Crystal	Space group	Theory	Result
C₄H₄ILiO₅	P2₁/c	HSE06	theoretical band gap 3.5 eV
arsenic nitride	C2/m	r²SCAN+rVV10	mean Bader basin volume (As) 27.7 Å³; mean Bader basin volume (N) 18.5 Å³
Ag₂HgRuF₈	P2/m	r²SCAN	sizes of spin moments (with spin-orbit coupling, Ru) 1.13 μB
orthorhombic LaTiO3	Pnma	r²SCAN+U shifted to the HSE06 gap	refractive index at 589 nm (along a) 2.87; refractive index at 589 nm (along b) 2.45; refractive index at 589 nm (along c) 2.76